Computed values

When a surface Pt atom (bonded to 9 Pt, and to N of the adsorbate; 0.2 Å above the adsorbate-free surface's top heavy atom; one of 2 alike) beside the adsorbed product of the step SiMe3* → SiMe2* + Me* (earlier: SiMe3(NMe2) dissociates at its bond to NMe2) on bare Pt(111) slab (coverage 0.94 × 10¹⁴ cm⁻²) is calculated with r²SCAN on r²SCAN+rVV10 geometries (remark: the program warned about the relaxation's electronic state; the product may have lower forms), the Pt Bader charge (ground state) is 0.13 e, the QTAIM charge of Pt in the presence of the core hole, including the hole's charge is 0.15 e and the range of initial-state Pt 4f7/2 core-level shifts among like atoms (max − min) is 0.08 eV. When Si-site Pt in IrSi (Pnma) is calculated with DFT-r2SCAN, the Pt Bader charge is -0.52 e, the local magnetic moment on Pt is 0 μB, the relaxation volume ΔV_rel is 4.7 Å³, the shortest Pt-Si interatomic distance is 2.53 Å and the shortest Pt-Ir interatomic distance is 2.63 Å.